{"compound": "CaAl2C2", "space_group": "No. 164", "method": "DFT (LDA)", "softest optical mode frequency at q = 0 (negative if unstable) [cm^-1]": 206.2}
{"compound": "beta-FeB", "method": "PET-OMat-S (machine-learned potential)", "softest optical mode frequency at q = 0 (negative if unstable) [cm^-1]": 203.1}
{"compound": "LiAu2Si", "space_group": "No. 225", "method": "WC", "softest optical mode frequency at q = 0 (negative if unstable) [cm^-1]": 86.86}
{"compound": "fluorite-type PtSn2", "system": "ε_biax = -2.4% in the (110) plane", "method": "DFT-HSE06", "softest optical mode frequency at q = 0 (negative if unstable) [cm^-1]": 124.1}
{"compound": "Y3Ru2Au", "space_group": "P4/mmm", "system": "+1.5% uniaxial strain along [100]", "method": "DFT-r2SCAN", "softest optical mode frequency at q = 0 (negative if unstable) [cm^-1]": 59.60}
{"compound": "In4GeSb2Se", "space_group": "No. 121", "method": "DFT-PBEsol", "softest optical mode frequency at q = 0 (negative if unstable) [cm^-1]": 37.83}
{"compound": "CdHgSeTe", "space_group": "R3m", "method": "DFT-PBEsol", "softest optical mode frequency at q = 0 (negative if unstable) [cm^-1]": 20.30}
{"compound": "MgRuGe2O6", "space_group": "No. 12", "system": "at the lattice parameters of MgRuPb2O6", "method": "MACE-MPA-0 (machine-learned potential)", "softest optical mode frequency at q = 0 (negative if unstable) [cm^-1]": -108.4}
{"compound": "Al5PAs2Sb2", "space_group": "No. 44", "method": "PET-OMat-S (machine-learned potential)", "softest optical mode frequency at q = 0 (negative if unstable) [cm^-1]": 60.13, "lattice thermal conductivity at room temperature, averaged over x, y and z [W m⁻¹ K⁻¹]": 27.23, "Tr(κ_L)/3 at room temperature with zero isotopic mass variance [W m⁻¹ K⁻¹]": 27.65}
{"compound": "Ca2Zn3Si", "space_group": "No. 166", "method": "DFT-HSE06", "softest optical mode frequency at q = 0 (negative if unstable) [cm^-1]": 90.34}
{"compound": "KClF2", "space_group": "R-3m", "method": "DFT-r2SCAN", "softest optical mode frequency at q = 0 (negative if unstable) [cm^-1]": 90.57, "mean high-frequency relative permittivity": 2.038, "n_∞ (orientational average)": 1.427, "linear birefringence (e-ray index minus o-ray index)": 0.268}
{"compound": "VTa4NbC6", "space_group": "No. 156", "method": "DFT-PBEsol", "softest optical mode frequency at q = 0 (negative if unstable) [cm^-1]": 80.71}
{"compound": "AuAlS2", "space_group": "C2/c", "system": "-0.75% biaxial strain in the (001) plane", "method": "DFT-PBEsol", "softest optical mode frequency at q = 0 (negative if unstable) [cm^-1]": 54.40}
{"compound": "HfTiZn2", "space_group": "No. 225", "method": "DFT-HSE06", "softest optical mode frequency at q = 0 (negative if unstable) [cm^-1]": 174.3}
{"compound": "InGa2AsSb2", "space_group": "No. 156", "method": "MACE-MPA-0 (machine-learned potential)", "softest optical mode frequency at q = 0 (negative if unstable) [cm^-1]": 37.64}
{"compound": "MgSO4", "space_group": "No. 31", "method": "DFT-PBEsol", "softest optical mode frequency at q = 0 (negative if unstable) [cm^-1]": 159.2, "lattice thermal conductivity at room temperature, averaged over x, y and z [W m⁻¹ K⁻¹]": 5.218, "Tr(κ_L)/3 at room temperature with zero isotopic mass variance [W m⁻¹ K⁻¹]": 5.252}